DFT results

compound & symmetry & case & theory & remark & result & expt. \\
\hline
NbMoSi & Pnma & - & PET-MAD-S 1.6 (machine-learned potential) & - & volume 15.5 Å³/atom & - \\
HfTa$_4$Si$_3$(101) surface & I4/mcm, #140 & 9.0 Å slab & r2SCAN meta-GGA & - & density of states within about 0.2 eV of the Fermi level 0.522 states/eV per atom & - \\
CaMgCo$_3$O$_8$ & Cm, #8 & - & SevenNet-0 (machine-learned potential) & - & shear modulus (Hill average) 32.68 GPa; Young's modulus (Hill average) 88.04 GPa; highest zone-centre vibration of the computed cell 567.6 cm⁻¹; energy of mixing from Ca2Co3O8 and Mg2Co3O8 in the C2/m structure 12.60 meV/atom; Poisson's ratio (Hill average) 0.347; longitudinal speed of sound in a polycrystal 5.641 km/s & - \\
RbK2H2F & No. 139 & (110) surface, 11.2-Å-thick slab & MS0 & doubtful: it includes the strain energy of another functional's geometry & surface energy 0.16 J/m2 & - \\
PdNi$_5$ & P-3m1, #164 & - & DFT (PBEsol) & - & density of states within about 0.2 eV of the Fermi level 1.656 states/eV per atom; spin polarisation near the Fermi level -77.81 %; largest spin moment on one atom 0.706 μB & - \\
Hf7NbIn4 & Cm & - & r2SCAN meta-GGA & - & mean distance from Nb to its 10 nearest neighbours 3.070 Å; mean distance from Hf to its 10 nearest neighbours 3.098 Å & - \\
Na$_3$InP$_2$O$_8$ & C2/m, #12 & - & DD-RSH-CAM & - & calculated widest gap near the Fermi level 8.106 eV; calculated gap between filled and empty levels 8.106 eV & - \\
IrCo(001) surface & I4$_1$/amd, #141 & 5.6 Å slab & HSE06 hybrid DFT & doubtful & work function 4.97 eV & - \\
K$_3$BiO$_4$(010) surface & P-1, #2 & 12.3 Å slab & r2SCAN meta-GGA & - & electron affinity 3.38 eV & - \\
ZrNbMoN3 & P-3m1 & Sn substituting for Mo, 1 in 8 & HSE06 hybrid DFT & - & substitution energy 2.98 eV & - \\
Pd$_7$SnGe$_2$(100) surface & I4/mmm, #139 & 6.0 Å slab & HISS & - & density of states within about 0.2 eV of the Fermi level 0.260 states/eV per atom & - \\
ordered Ge$_{0.75}$Si$_{0.25}$(110) surface & I-42d, #122 & 11.9 Å film with H-terminated surfaces & DFT (PBEsol) & - & ionization energy 4.34 eV & - \\
ZrPtPd$_2$(001) surface & Cmcm, #63 & 6.9 Å slab & r2SCAN meta-GGA & - & surface energy 1.68 J/m2 & - \\
Ga$_3$Al$_3$Sb$_2$PAs$_3$(010) surface & Cm, #8 & 12.3 Å slab & HSE06 hybrid DFT & - & electron affinity 3.92 eV & - \\
wurtz-stannite Ag$_2$ZnSiS$_4$ & - & Si-site Ga ($\mathrm{Ga_{Si}}$), 1 out of 4 & r2SCAN meta-GGA & - & calculated widest gap near the Fermi level 1.861 eV; calculated gap between filled and empty levels 0.000 eV & undoped Ag2ZnSiS4 (Pc): optical gap = 3.28 eV \\
HoVO4 & I41/a & (001) surface, 5.5 Å film & r2SCAN meta-GGA & - & net magnetic moment 0.67 μB/atom & - \\
Ca$_8$Mg$_2$Rh & - & slab cut parallel to the (001) plane, thickness ≈ 13 Å, indices referred to the ordered cell, Sr substituted for the outermost Ca & r2SCAN meta-GGA & - & density of states within about 0.2 eV of the Fermi level 0.939 states/eV per atom & - \\
CrRh$_2$ & - & slab cut parallel to the (001) plane, ~11 Å thick, outermost Cr replaced by W & TM & - & density of states within about 0.2 eV of the Fermi level 0.901 states/eV per atom & - \\
TiPtTe4 & P-3m1 & Al substituting for Pt, 1 in 4 & r2SCAN meta-GGA & - & density of states within about 0.4 eV of the Fermi level 0.426 states/eV per atom & - \\
InAuZrTe3 & - & (010) film, about 8 Å thick (on the ordered crystal's own axes), with Tl for the outermost In & DFT-LDA & - & density of states within about 0.2 eV of the Fermi level 0.142 states/eV per atom & - \\
Ca$_2$Mg$_3$La(110) surface & P4/mmm, #123 & 11.0 Å slab & r2SCAN meta-GGA & - & density of states within about 0.2 eV of the Fermi level 0.998 states/eV per atom & - \\
Hf$_3$Rh$_4$In & R-3m, #166 & neutral interstitial O atom ($\mathrm{O_{i}}$), supercell size: 32 atoms & r2SCAN meta-GGA & - & largest shift of a host atom 0.540 Å & - \\
Si$_2$Te$_3$ & P-31m, #162 & - & HSE06 hybrid DFT & - & density of states within about 0.2 eV of the Fermi level 0.318 states/eV per atom & - \\
AuCu$_5$(010) surface & Cmmm, #65 & 11.0 Å slab & r2SCAN+D3(BJ)+SOC & doubtful: it includes the strain energy of another functional's geometry & surface energy 2.33 J/m2 & - \\